When CaRh₂O₄ in Pnma, orthorhombic is calculated with HSE06, the calculated least direct gap is 2.77 eV.

When AlWO₄ in C2/m, monoclinic is calculated with HSE06, the calculated least direct gap is 2.39 eV.

When K₂La₂ZrO₆ in Cmcm, orthorhombic is calculated with HSE06, the calculated least direct gap is 5.17 eV and the calculated band gap with spin-orbit coupling is 5.16 eV.

We ran HSE06 on Na2AlSi3ON5 in P21 and found that its calculated least direct gap is 5.26 eV.

When MgB₁₂C₂ in Imma, orthorhombic is calculated with rev-vdW-DF2, the calculated least direct gap is 2.36 eV.

We ran HSE06 on CdGeN₂ in Pna2₁, orthorhombic and found that its calculated least direct gap is 2.26 eV and its calculated band gap with spin-orbit coupling is 2.26 eV.

We ran HSE06 on LaCuBeSi2S7 in P31 and found that its calculated least direct gap is 2.60 eV.

We ran HSE06 on Tl₆PbCd₉Te₆F₁₄ in I4̄m2, tetragonal and found that its calculated least direct gap is 2.01 eV and its calculated band gap with spin-orbit coupling is 1.72 eV.